First-principles data

At the r2SCAN molecular dynamics level, a primary N recoil in AlN (aluminum nitride) in P6$_{3}$mc (wurtzite lattice, 4 Al nearest neighbours, simulation cell of 192 atoms at 0 K, initial velocity at roughly 3° to [10-10] and 59° to the direction towards a bonded neighbour, along a line passing 0.5 Å from the Al atom 3.6 Å in front) (remark: not checked against measurements; from the kinematics of one head-on collision with a free atom) shows a kinematic threshold energy E$_{th}$ of incident H ions for any lasting lattice damage of 59.9 eV, a kinematic threshold energy E$_{th}$ of incident He ions for any lasting lattice damage of 21.7 eV, a kinematic threshold energy E$_{th}$ of incident B ions for any lasting lattice damage of 15.3 eV, a kinematic threshold energy E$_{th}$ of incident F ions for any lasting lattice damage of 15.4 eV, a kinematic threshold energy E$_{th}$ of incident Ar ions for any lasting lattice damage of 19.5 eV and a kinematic threshold energy E$_{th}$ of incident As ions for any lasting lattice damage of 28.3 eV.